First-principles data

GaAuBe2Se4 (I-42m) by PBEsol+D3(BJ) (remark: without LO-TO splitting) → top optical phonon 500 cm-1
InGa3AlN5 (R3m) by HSE06 (remark: without LO-TO splitting) → top optical phonon 796 cm-1
GaBrI2 (C2/m), at 1.5 GPa by LDA (remark: without LO-TO splitting) → top optical phonon 284 cm-1
BiTaNa2O6 (R3) by PBEsol (remark: without LO-TO splitting) → top optical phonon 802 cm-1
MoOBr2I2 (C2/m) by r2SCAN+rVV10 (remark: without LO-TO splitting) → top optical phonon 431 cm-1
CuAuLaCa (P3m1) by PBEsol (remark: without LO-TO splitting) → top optical phonon 224 cm-1
ordered Y2In0.5Al0.5 (P-6m2), fixed Sc4InAl cell by PBEsol (remark: without LO-TO splitting) → top optical phonon 315 cm-1
Ti8Mo (I4/mmm) by r2SCAN (remark: without LO-TO splitting) → top optical phonon 244 cm-1
TiNiGe (Pnma), -1.5% biaxial strain in the (001) plane by r2SCAN (remark: without LO-TO splitting) → top optical phonon 325 cm-1
ordered Ga0.5In0.5As0.5Sb0.5 (P3m1), +1.5% equibiaxial strain in (11-20) by PBEsol (remark: without LO-TO splitting) → top optical phonon 241 cm-1
Sc2N (P63mc), +1.2% biaxial strain in the (11-20) plane by PBEsol (remark: without LO-TO splitting) → top optical phonon 470 cm-1
Al2Ga3InP6 (P3m1) by r2SCAN (remark: without LO-TO splitting) → top optical phonon 462 cm-1